First-principles data

Within hybrid DFT (HSE06), a (11-20)-oriented surface of SrNbVO6 (No. 143) (top layer O, then O and O, from the bulk band edges) is found to have an electron affinity χ of 4.38 eV.

A pair made of Mg replacing In and O replacing P in InP (indium phosphide) was studied in DFT (r2SCAN), where its binding energy (positive means attraction) for Mg_In (q = -1) + O_P (q = +1) -> (Mg_In–O_P) (q = 0) equals 0.87 eV.

AgCSO3F3 (silver triflate) (No. 148) was studied in r2SCAN+rVV10, where its E_exf per unit area equals 9.3 meV/Å^2, its E_exfoliation equals 12 meV/atom, its monolayer ionization potential equals 6.86 eV and its 1L electron affinity equals 3.53 eV.

Zn migration by the vacancy mechanism in 6H-ZnS (P63mc) (charge: 2, path: the easiest) was studied in r2SCAN on a learned potential's paths, where its migration energy equals 1.21 eV.